Computed values

r²SCAN+rVV10 run on Sn5AlK (P1) finished: ρ = 4.82 g/cm^3, energy relative to competing phases = 45 meV per atom, cohesive energy (E_coh) = 3.26 eV atom⁻¹
r²SCAN run on Be6Co (R-3) finished: ρ = 3.25 g/cm^3, cohesive energy (E_coh) = 3.99 eV atom⁻¹, electronic density of states at the Fermi level N(E_F) = 0.233 per eV per atom
r²SCAN+D4 run on Sb2Te (P-3m1) finished: ρ = 6.82 g/cm^3, energy relative to competing phases = 94 meV per atom, electronic density of states at the Fermi level N(E_F) = 0.50 per eV per atom
r²SCAN run on HfTaCP (R3m) finished: ρ = 11.80 g/cm^3, energy relative to competing phases = 10 meV per atom, cohesive energy (E_coh) = 7.41 eV atom⁻¹
r²SCAN run on Ca2Pb3Si3O11 (P-6) finished: ρ = 5.52 g/cm^3, energy relative to competing phases = -15 meV per atom, cohesive energy (E_coh) = 5.68 eV atom⁻¹
r²SCAN run on Nb3Zr3O (Fd-3m) finished: ρ = 7.56 g/cm^3, energy relative to competing phases = 36 meV per atom, cohesive energy (E_coh) = 6.44 eV atom⁻¹, electronic density of states at the Fermi level N(E_F) = 0.97 per eV per atom
r²SCAN+rVV10 run on RbLaIn4I8 (I-4) finished: ρ = 5.14 g/cm^3, cohesive energy (E_coh) = 2.96 eV atom⁻¹
r²SCAN run on Hf2Ba2Si3O12 (P212121) finished: ρ = 5.65 g/cm^3, energy relative to competing phases = 2 meV per atom, cohesive energy (E_coh) = 6.82 eV atom⁻¹